First-principles data

- the reaction Hf(CH3O)(MeCp)2(CH3)* + H* → Hf(MeCp)2(CH3)* + CH3OH* on Si-terminated HfSi(210) (axes b < c < a): rev-vdW-DF2 Hf-O bond length in the transition state (breaking bond) 2.41 Å, forming O-H bond distance at the TS 1.24 Å, magnitude of the imaginary vibrational wavenumber at the saddle point, slab kept rigid 1102 cm-1, net Bader charge on the adsorbate in the activated complex -0.05 e, ZPE correction to Ea,fwd -0.04 eV